- CaYCuTe3 (P21/m), (010) surface, 8.4 Å film: PBEsol surface energy σ 0.6 J m⁻²
- Hf6CN2 (P-31m), neutral H_{i} center, 27-atom cell: r2SCAN DOS within ~0.4 eV of EF 0.587 states/eV per atom
- CsCl2 (I4/mmm): r2SCAN cell length a 4.775 Å, lattice constant c 20.76 Å
- AuPtCa2 (110) surface (P21/m), 10.2 Å film: optB88-vdW DOS within ~0.2 eV of EF 0.389 states/eV per atom